DFT results

Calculations on the (0001) surface of trigonal Sr9In3O2 in P-3m1 (outermost layer In, subsurface 3 Sr) with r2SCAN yield a γ_surf of 0.61 J m⁻².
Calculations on a missing cadmium atom complexed with hydrogen at an interstitial site in cubic cadmium(II) telluride with HSE06 yield an E_bind (Fermi level at the valence band maximum, energy released on pairing) of 0.80 eV, an E_bind (Fermi level in the middle of the gap, energy released on pairing) of 1.31 eV, an E_bind (Fermi level at the conduction band minimum, energy released on pairing) of 0.97 eV and an E_bind (neutral defects, energy released on pairing) of 1.89 eV.
Calculations on a substitutional tantalum impurity at the hafnium site complexed with a missing zirconium atom in monoclinic ordered Hf0.5Zr0.5O2 in Pc (an ordered alloy) with r2SCAN (remark: some electrons of Ta_Hf–v_Zr(-7) may be the host's own; Ta_Hf–v_Zr(-7) may not be converged; Ta_Hf–v_Zr can rearrange into a lower defect; some electrons of Ta_Hf(-3) may be the host's own; v_Zr can rearrange into a lower defect) yield an E_bind ((Ta_Hf-v_Zr)^-7 from Ta_Hf^-3 + v_Zr^-4, energy released on pairing) of -0.90 eV.
Calculations on the (111) surface of B2 OsAl (outermost layer a half-occupied layer of Os, subsurface Al) with r2SCAN yield an E_vac − EF of 4.91 eV.
With r2SCAN+rVV10 with HSE06 band edges, we obtain for a missing cesium atom in cubic Cs2TeI6 (cesium hexaiodotellurate(IV)) in Fm-3m (in equilibrium with the phases into which the crystal would decompose) (remark: further charges may be stable) an energy of defect formation with the Fermi level at the gap centre of 1.15 eV.
Calculations on a substitutional silicon impurity at the antimony site in double perovskite Sr2ScSbO6 in P21/c with HSE06 yield an acceptor level (0/−1) above Ev of 1.10 eV and an acceptor level (0/−1) below Ec of 4.60 eV.
Calculations on F on Se's site in LiInSe2 in Pna21 (site 4a at 0.08 0.12 0.37) with r2SCAN+rVV10 with HSE06 band edges yield a zero-phonon transition energy for hole capture by the q = -1 defect of 1.41 eV, a Franck–Condon relaxation energy on hole trapping by the -1 charge state of 0.77 eV, a mean phonon energy Eph for capture of a hole by the -1 charge state of 16 meV, a lower limit on the Huang–Rhys factor for hole capture by a center of charge -1 of 47.5, a classical barrier for nonradiative hole capture in charge state -1 of 0.14 eV and a luminescence peak if a centre of charge -1 captures a hole radiatively of 0.64 eV.
Calculations on the (21-30) surface of Al5C3N in P63mc (ending in Al3CN over Al4C4, from the bulk band edges) with HSE06 yield an ionisation energy of 4.64 eV.
Calculations on a substitutional titanium impurity at the tantalum site in double perovskite strontium yttrium tantalate with r2SCAN with HSE06 band edges (remark: further charges may be stable) yield an unpaired electron number in the q = +1 state of 0.00, an unpaired electron number in the q = 0 state of 1, an unpaired electron number in the q = -1 state of 0.00 and an unpaired electron number in the q = -2 state of 1.
With r2SCAN with HSE06 band edges, we obtain for a substitutional nitrogen impurity at the oxygen site in monoclinic Ba5Bi2O10 in Cc (site 4a at 0.32 0.07 0.13, in equilibrium with the phases into which the crystal would decompose) a ΔEf(q = +1) with the Fermi energy at the VBM of 3.12 eV, a ΔEf(q = 0) with the Fermi energy at the VBM of 4.43 eV and a ΔEf(q = -1) with the Fermi energy at the VBM of 6.00 eV.
Calculations on the (110) surface of orthorhombic RuN2 (ruthenium dinitride) in Pnnm (outermost layer N, subsurface 2 Ru) with r2SCAN yield an E_vac − EF of 4.81 eV.
With r2SCAN+U, we obtain for a random alloy of Ni0.083Cu0.917Nb2O6 in Pbcn a mean atomic volume of 11.4 Å³/atom.